{"compound": "Ta in place of one Mo atom 2.3 Å below the stepped Mo(321) surface", "method": "r2SCAN+rVV10 on rescaled rev-vdW-DF2 geometries", "remark": "the same calculation in rev-vdW-DF2 missed its lab check on pure metals", "substitution energy (Ta taken from solid Ta, Mo returned to solid Mo) [eV]": -0.56, "segregation energy (from the like site 4.0 Å deep, negative if this site is favored) [eV]": -0.02}
{"compound": "Br substituting for one Al atom at a depth of 2.2 Å in Al/Ir-terminated IrAl(110)", "method": "rev-vdW-DF2", "remark": "this method missed its lab check on pure metals", "substitution energy (Br taken from gaseous HBr minus ½ H2, Al returned to solid Al) [eV]": 6.00, "segregation energy (from the like site 4.4 Å deep, negative if this site is favored) [eV]": -0.90}
{"compound": "O in place of one Cu atom 3.6 Å below the Cu(100) surface", "system": "O relaxes off the site", "method": "rev-vdW-DF2", "remark": "this method missed its lab check on pure metals", "substitution energy (O taken from gaseous H2O minus H2, Cu returned to solid Cu) [eV]": 2.61, "segregation energy (from the like site 5.4 Å deep, negative if this site is favored) [eV]": 0.06}
{"compound": "Al substituting for one Co atom at a depth of 4.3 Å in Co/Si-terminated CoSi(100)", "method": "r2SCAN+rVV10 on rescaled rev-vdW-DF2 geometries", "remark": "the same calculation in rev-vdW-DF2 missed its lab check on pure metals; the slab may have a lower magnetic state; the clean slab may be magnetic", "substitution energy (Al taken from solid Al, Co returned to ferromagnetic solid Co) [eV]": 1.59}
{"compound": "B substituted for one Mo atom 4.6 Å beneath the Mo/Si-terminated tetragonal MoSi2(110) surface", "system": "B relaxes off the site", "method": "r2SCAN+rVV10 on rescaled rev-vdW-DF2 geometries", "remark": "the same calculation in rev-vdW-DF2 missed its lab check on pure metals; metastable, as the impurity lies lower away from the site", "substitution energy (B taken from gaseous BH3 minus 3/2 H2, Mo returned to solid Mo) [eV]": 4.75}
{"compound": "Ga-substituted Pt(111) (one host atom replaced in the top layer)", "method": "rev-vdW-DF2", "remark": "this method missed its lab check on pure metals", "substitution energy (Ga taken from gaseous GaH3 minus 3/2 H2, Pt returned to solid Pt) [eV]": -3.31, "segregation energy (from the like site 4.6 Å deep, negative if this site is favored) [eV]": -0.15}
{"compound": "stepped Ir(211) with one Ir atom at a depth of 2.2 Å replaced by Ti", "method": "BEEF-vdW on rescaled rev-vdW-DF2 geometries", "remark": "the same calculation in rev-vdW-DF2 missed its lab check on pure metals", "substitution energy (Ti taken from solid Ti, Ir returned to solid Ir) [eV]": -2.93, "segregation energy (from the like site 4.6 Å deep, negative if this site is favored) [eV]": -0.50}
{"compound": "P substituting for one Al atom at a depth of 2.1 Å in Al/Ru-terminated RuAl(110)", "method": "rev-vdW-DF2", "remark": "this method missed its lab check on pure metals", "substitution energy (P taken from gaseous PH3 minus 3/2 H2, Al returned to solid Al) [eV]": -0.49, "segregation energy (from the like site 4.2 Å deep, negative if this site is favored) [eV]": -0.03}